{"formula": "bare TiN(100) slab", "case": "reaction [C4H4N]* + Ru(tmm)(CO)3 → [C4H4N]Ru(tmm)(CO)2* + CO (Ru(tmm)(CO)3 = tricarbonyl(trimethylenemethane)ruthenium) at a full inhibitor layer of pyrrole (bound by pyrrole → C4H4N* + ½ H2; 3.9 per nm²), 1.78 nm² cell, gas at 10 Pa", "xc": "transition-state theory on r2SCAN+rVV10", "remark": "not checked against measurements; a higher saddle may lie on the way; from a constrained structure, not a true saddle; with estimated vibrations", "Arrhenius activation energy at 250 °C, relative to the adsorbed state [eV]": 2.60, "log10 of the attempt frequency for reaction from the adsorbed state in s⁻¹ at 250 °C": 13.1, "common logarithm of the forward reaction rate coefficient (per second, from the adsorbed state) at 250 °C": -12.0, "lg of the reactive collision probability at the surface at 250 °C": -21.2}
{"formula": "a-Si₃N₄ with 4.3 NH₂/nm² and 4.3 NH/nm²", "case": "reaction N-H* + Ru(tmm)(CO)3 → N-Ru(CO)3(tmm·H)* (Ru(tmm)(CO)3 = tricarbonyl(trimethylenemethane)ruthenium) at a full inhibitor layer of hexafluoroacetylacetone (enol) (bound by Hhfac + NH2* → C5HO2F6* + NH3; 1.7 per nm²), less one molecule per cell,, 1.16 nm² cell, gas at 10 Pa", "xc": "transition-state theory on r2SCAN+rVV10", "remark": "not checked against measurements; its edge-sharing tetrahedra may be unusually reactive; one patch of a glass that a learned potential made; the slab has a lower form; with estimated vibrations", "Arrhenius activation energy at 250 °C, relative to the adsorbed state [eV]": 1.13, "log10 of the attempt frequency for reaction from the adsorbed state in s⁻¹ at 250 °C": 13.0, "common logarithm of the forward reaction rate coefficient (per second, from the adsorbed state) at 250 °C": 2.1, "log10 k_r (reverse reaction, k_r in s⁻¹) at 250 °C": 4.9, "log₁₀ of the forward reaction rate per surface site (s⁻¹) at 250 °C, back reaction ignored": -4.9}
{"formula": "amorphous Al2O3 with 7.2 OH per nm²", "case": "reaction O-H* + Hf(NMe2)4 → O-Hf(NMe2)3* + HNMe2 (Hf(NMe2)4 = tetrakis(dimethylamido)hafnium) at a full inhibitor layer of bis(dimethylamino)dimethylsilane (bound by SiMe2(NMe2)2 + H* → SiC4H12N* + C2H7N; 1.8 per nm²), 1.11 nm² cell, gas at 10 Pa", "xc": "transition-state theory on r2SCAN+rVV10", "remark": "not checked against measurements; one patch of a glass that a learned potential made; the slab has a lower form; the top may be a constrained point on the way into the layer; with estimated vibrations", "Arrhenius activation energy at 250 °C, relative to the adsorbed state [eV]": 0.27, "log10 of the attempt frequency for reaction from the adsorbed state in s⁻¹ at 250 °C": 8.2, "common logarithm of the forward reaction rate coefficient (per second, from the adsorbed state) at 250 °C": 5.6, "log10 k_r (reverse reaction, k_r in s⁻¹) at 250 °C": 5.3, "lg of the reactive collision probability at the surface at 250 °C": -8.4}
{"formula": "amorphous TiO2 with 4.1 OH per nm²", "case": "reaction O-H* + Hf(NMe2)4 → O-Hf(NMe2)3* + HNMe2 (Hf(NMe2)4 = tetrakis(dimethylamido)hafnium) at a full inhibitor layer of pyridine (bound by pyridine + H* → C5H6N*; 1.4 per nm²), 1.46 nm² cell, gas at 10 Pa", "xc": "transition-state theory on r2SCAN+rVV10", "remark": "not checked against measurements; from a constrained structure, not a true saddle; one patch of a glass that a learned potential made; the reference layer relaxed to a lower form; with estimated vibrations", "Arrhenius activation energy at 250 °C, relative to the adsorbed state [eV]": 0.57, "log10 of the attempt frequency for reaction from the adsorbed state in s⁻¹ at 250 °C": 13.1, "common logarithm of the forward reaction rate coefficient (per second, from the adsorbed state) at 250 °C": 7.6, "lg of the reactive collision probability at the surface at 250 °C": 0.0}
{"formula": "non-crystalline SiO₂ with 4.1 surface OH groups per square nanometer", "case": "reaction O-H* + SiH3(NSi2H6) → O-SiH3* + disilazane, 1.45 nm² cell, gas at 10 Pa", "xc": "transition-state theory on HSE06-D3(BJ)//r2SCAN+rVV10", "remark": "r2SCAN+rVV10 missed its lab check on sticking probabilities; one patch of a glass that a learned potential made; the slab has a lower form", "Arrhenius activation energy at 250 °C, relative to the adsorbed state [eV]": 0.67, "common logarithm of the forward reaction rate coefficient (per second, from the adsorbed state) at 250 °C": 4.6, "log10 k_r (reverse reaction, k_r in s⁻¹) at 250 °C": 1.7, "lg of the reactive collision probability at the surface at 250 °C": -5.0}
{"formula": "clean ruthenium (0001) surface", "case": "reaction Hf(MeCp)2Me(OMe) → C14H19HfO* + H* (by C-H scission; Hf(MeCp)2Me(OMe) = methoxo(methyl)bis(methylcyclopentadienyl)hafnium) at a full inhibitor layer of acetic acid (bound by AcOH → C2H3O2* + ½ H2; 7.6 per nm²), 1.57 nm² cell, gas at 10 Pa", "xc": "transition-state theory on optB88-vdW//r2SCAN+rVV10", "remark": "not checked against measurements; from a constrained structure, not a true saddle; the inhibitors move aside, over an unknown barrier; with estimated vibrations", "Arrhenius activation energy at 250 °C, relative to the adsorbed state [eV]": 4.30, "common logarithm of the forward reaction rate coefficient (per second, from the adsorbed state) at 250 °C": -30.9, "lg of the reactive collision probability at the surface at 250 °C": -43.1}
{"formula": "clean tungsten (110) surface", "case": "reaction HfCp(NMe2)3 → C11H22HfN3* + H* (by C-H scission; HfCp(NMe2)3 = (cyclopentadienyl)tris(dimethylamido)hafnium) at a full inhibitor layer of ethanethiol (bound by EtSH → C2H5S* + ½ H2; 6.1 per nm²), less one molecule per cell,, 1.48 nm² cell, gas at 10 Pa", "xc": "transition-state theory on rev-vdW-DF2//r2SCAN+rVV10", "remark": "not checked against measurements; with estimated vibrations", "Arrhenius activation energy at 250 °C, relative to the adsorbed state [eV]": 0.69, "common logarithm of the forward reaction rate coefficient (per second, from the adsorbed state) at 250 °C": 1.6, "lg of the reactive collision probability at the surface at 250 °C": -15.4}
{"formula": "Cl-covered m-HfO₂(1̄11) (terminal: 2.3 nm⁻², bridging: 6.9 nm⁻²)", "case": "reaction Cl* + BuSH → SBu* + HCl (BuSH = butanethiol), 1.31 nm² cell, gas at 10 Pa", "xc": "transition-state theory on r2SCAN+rVV10", "remark": "this method missed its lab check on sticking probabilities; includes the strain of a crowded layer", "Arrhenius activation energy at 250 °C, relative to the adsorbed state [eV]": 1.67, "log10 of the attempt frequency for reaction from the adsorbed state in s⁻¹ at 250 °C": 11.1, "common logarithm of the forward reaction rate coefficient (per second, from the adsorbed state) at 250 °C": -5.0, "log10 k_r (reverse reaction, k_r in s⁻¹) at 250 °C": 1.2, "lg of the reactive collision probability at the surface at 250 °C": -17.9}
{"formula": "clean copper (111) surface", "case": "reaction RuO4 → RuO3* + O*, 0.88 nm² cell, gas at 10 Pa", "xc": "transition-state theory on r2SCAN+rVV10", "remark": "this method missed its lab check on sticking probabilities; a higher saddle may lie on the way", "Arrhenius activation energy at 250 °C, relative to the adsorbed state [eV]": 0.80, "log10 of the attempt frequency for reaction from the adsorbed state in s⁻¹ at 250 °C": 13.0, "common logarithm of the forward reaction rate coefficient (per second, from the adsorbed state) at 250 °C": 5.3, "log10 k_r (reverse reaction, k_r in s⁻¹) at 250 °C": 7.7, "log₁₀ of the forward reaction rate per surface site (s⁻¹) at 250 °C, back reaction ignored": 4.2}
{"formula": "non-crystalline Ta₂O₅ with 4.7 surface OH groups per square nanometer", "case": "reaction O-[C4H12NSi]* + Ru(EtCp)2 → O-Ru(EtCp)* + [C4H12NSi]EtCp (Ru(EtCp)2 = bis(ethylcyclopentadienyl)ruthenium) at a full inhibitor layer of bis(dimethylamino)dimethylsilane (bound by SiMe2(NMe2)2 + H* → SiC4H12N* + C2H7N; 3.1 per nm²), 1.27 nm² cell, gas at 10 Pa", "xc": "transition-state theory on ωB97M-V//r2SCAN+rVV10", "remark": "not checked against measurements; from a constrained structure, not a true saddle; one patch of a glass that a learned potential made; the slab has a lower form; with estimated vibrations", "Arrhenius activation energy at 250 °C, relative to the adsorbed state [eV]": 5.99, "common logarithm of the forward reaction rate coefficient (per second, from the adsorbed state) at 250 °C": -45.7, "lg of the reactive collision probability at the surface at 250 °C": -57.9}
{"formula": "clean molybdenum (110) surface", "case": "reaction C2H5S* + H2 → C2H6S + H* at a full inhibitor layer of diethyl sulfide (bound by Et2S → C2H5S* + C2H5*; 2.6 per nm²), 1.54 nm² cell, gas at 10 Pa", "xc": "transition-state theory on rev-vdW-DF2//r2SCAN+rVV10", "remark": "r2SCAN+rVV10 missed its lab check on layers' densities and losses; the reference surface relaxed to a lower form; the saddle may be that of another motion", "Arrhenius activation energy at 250 °C, relative to the adsorbed state [eV]": 0.58, "common logarithm of the forward reaction rate coefficient (per second, from the adsorbed state) at 250 °C": 4.7, "lg of the reactive collision probability at the surface at 250 °C": -15.7}
{"formula": "monoclinic ZrO₂(1̄11), hydroxylated (4.5 bridging OH per nm²)", "case": "reaction [C4H8O]H* + Hf(NMe2)4 → [C4H8O]Hf(NMe2)3* + HNMe2 (Hf(NMe2)4 = tetrakis(dimethylamido)hafnium) at a full inhibitor layer of butanal (bound by butanal + H* → C4H9O*; 3.0 per nm²), 1.33 nm² cell, gas at 10 Pa", "xc": "transition-state theory on r2SCAN+rVV10", "remark": "not checked against measurements; from a constrained structure, not a true saddle; the top may be a constrained point on the way into the layer; with estimated vibrations", "Arrhenius activation energy at 250 °C, relative to the adsorbed state [eV]": 0.71, "log10 of the attempt frequency for reaction from the adsorbed state in s⁻¹ at 250 °C": 7.7, "common logarithm of the forward reaction rate coefficient (per second, from the adsorbed state) at 250 °C": 0.9, "log10 k_r (reverse reaction, k_r in s⁻¹) at 250 °C": 3.7, "lg of the reactive collision probability at the surface at 250 °C": -11.7}
{"formula": "H-covered Co(0001) (1 ML, fcc sites)", "case": "reaction H2 → H* + H*, 0.84 nm² cell, gas at 10 Pa", "xc": "transition-state theory on optB88-vdW//r2SCAN+rVV10", "remark": "r2SCAN+rVV10 missed its lab check on barriers", "Arrhenius activation energy at 250 °C, relative to the adsorbed state [eV]": 1.45, "common logarithm of the forward reaction rate coefficient (per second, from the adsorbed state) at 250 °C": -4.9, "log10 k_r (reverse reaction, k_r in s⁻¹) at 250 °C": 12.7, "lg of the reactive collision probability at the surface at 250 °C": -16.6}